polar orthorhombic (Pca21) Hf0.5Zr0.5O2 with La on 6.25% of the cation sites and compensating vacancies on 1.56% of the O sites, (001) film at +2% biaxial strain, one quasi-random Hf15Zr15La2O63 cell, single domain, axis 1 the long one and 3 along the polarization as counted from fluorite
functional: DFT-LDA
remark: not checked against measurements
piezoelectric coefficient e33: -2.13 C m⁻²
piezoelectric coefficient e31: -2.19 C m⁻²
piezoelectric coefficient e32: -1.80 C m⁻²
piezoelectric coefficient e15: -0.47 C m⁻²
piezoelectric coefficient e24: 0.52 C m⁻²

pristine Mo(110), O atom (bonded to H and C, and to Mo of the surface; donating an H bond to O) of intact adsorbed acetylacetone (enol), adsorbate coverage of 0.89 per nm²
functional: PBEsol ΔSCF on r²SCAN+rVV10 geometries
remark: not checked against measurements
core-level O 1s binding-energy shift (relative to O bonded to H and C in gaseous Hacac, after adding the adsorbate-free surface's work function): -1.15 eV